PBEsol run on ordered Na0.25Li0.75H2N (No. 5) finished: Na–neighbour distance averaged over the 10 closest atoms = 2.516 angstrom, Li–neighbour distance averaged over the 10 closest atoms = 2.297 angstrom